DFT results

formula, symmetry, system, method, remark, result
"amorphous mixed oxide of indium, gallium and zinc in the atomic proportions 2:2:1", -, "O atom (bonded to 2 In, 1 Ga and 1 Zn; 3.62 Å from the defect) at interstitial H (charge -1; as a hydroxyl; nearest metals Zn at 2.3 Å, Ga at 2.4 Å, Ga at 2.4 Å, In at 2.8 Å and In at 2.9 Å)", LAK on r²SCAN geometries, "such values missed their lab check; a learned potential made the glass; it may ionize in a larger cell; metals trap two of the electrons, and in HSE06 such forms are almost never as stable as charge +1", ¹⁷O quadrupole coupling C_Q (eQV_zz/h) 3.13 MHz
amorphous ZrO₂/amorphous Al₂O₃ heterostructure, -, Al atom (bonded to 3 O at 1.84 to 1.86 Å and 1 Zr at 3.18 Å; 1.6 Å from the defect's centre; 0.2 Å into the amorphous ZrO2 from the interface) at an O vacancy (charge 0; 1.7 Å into the amorphous ZrO2 from the interface) in a stack, PBEsol ΔSCF on HSE06 geometries, atoms' shifts narrowly missed their lab check; one small model of the interface; the frozen core made Al's shifts 12% off in test molecules; includes this model's interface dipole, "Al 2p chemical shift from the average binding energy in the bulk-like region of the amorphous Al₂O₃ in the absence of the defect -0.62 eV; initial-state contribution to the Al 2p core-level shift relative to the mean line position inside defect-free amorphous Al₂O₃ 0.35 eV; final-state term in ΔEB(Al 2p), taking the interior mean of the defect-free amorphous Al₂O₃ as zero -0.97 eV"
interstitial O₂ molecule in amorphous In-Ga-Zn oxide (In:Ga:Zn = 1:3:6), -, "cavity-adjacent position occupied in the 0 charge state by spin-triplet O₂, both O atoms uncoordinated by metal", HSE06, "a learned potential made the glass; not checked against measurements, and a related check on crystals missed; one site in one model; includes a lasting rearrangement of the glass", (0/2−) CTL below the CBM 0.81 eV; (0/−) CTL below the CBM 0.89 eV; (−/2−) CTL below the CBM 0.73 eV
a-SiO₂, -, one NH3 molecule, transition-state theory on r²SCAN+rVV10, not checked against measurements; a learned potential made the glass; may hold only below about 10^3 Pa; uncertain by an order of magnitude or more; a real film may be far more permeable; in some cells a lower path may be missing, "5-cell median of log₁₀ permeability at 25 °C in the dilute limit, with permeability in mol·m/(m²·s·Pa) -19.9"
4H-silicon carbide, P6₃mc, "As–O complex (As_Si–O_C), 4H polytype, charge +2, spin 1/2, on the hexagonal site of C and the quasi-cubic site of Si, about Cs symmetry, nucleus: Si with 4 C at 1.86 to 1.89 Å, 2.97 Å from the atom with the most spin, mean of 2 alike", PBEsol on HSE06 geometries, the isotropic part lacks core polarization, ²⁹Si a_iso -28.9 MHz; ²⁹Si anisotropic hyperfine parameter b (with A∥ = a + 2b) -3.12 MHz
wurtzite aluminum nitride, P6₃mc, "O–Y complex (O_N–Y_Al), lowest-energy configuration for each charge state", HSE06, not checked against measurements, "relaxation volume for q = +1, EF at the VBM 10.8 Å3; relaxation volume in charge state +1 with the Fermi level at the conduction band minimum 17.8 Å3; strain derivative of the defect formation energy, dE_f/dε, for biaxial tension in the (001) plane, q = +1, EF at the VBM -177 meV/%; dE_f/dε for uniaxial stress ∥ [100] (ε > 0 in tension, q = +1, EF = E_VBM, min. over orientations) -77 meV/%; maximum strain derivative of the defect formation energy over orientations, uniaxial tension along [100], charge state +1, Fermi level at the VBM -34 meV/%"
gaseous WO2I, -, name: iododioxotungsten, binary-encounter-Bethe (BEB) theory on Hartree-Fock orbitals with an ωB97M-V threshold, not checked against measurements; Hartree-Fock's electronic state may differ from DFT's, Maxwell-averaged electron ionisation rate coefficient ⟨σv⟩ at Te = 2 eV 2.4e-16 m³/s; Maxwell-averaged electron ionisation rate coefficient ⟨σv⟩ at Te = 3 eV 2.1e-15 m³/s; Maxwell-averaged electron ionisation rate coefficient ⟨σv⟩ at Te = 5 eV 1.4e-14 m³/s; Maxwell-averaged electron ionisation rate coefficient ⟨σv⟩ at Te = 10 eV 7.6e-14 m³/s
"wurtzite AlN alloyed with Zn and Ta at 8.33% and 4.17% of the cation sites, respectively", -, "0 GPa, Al₄₂Zn₄Ta₂N₄₈ quasirandom supercell, single configuration, one polar domain", r²SCAN, the same calculation in r2SCAN+rVV10 missed its lab check, "piezoelectric charge constant d33 5.9 pm/V; piezoelectric charge constant d31 -2.4 pm/V; piezoelectric charge constant d15 -2.6 pm/V; d33,f piezo coefficient of a clamped thin film (c-axis direction) 4.39 pm/V"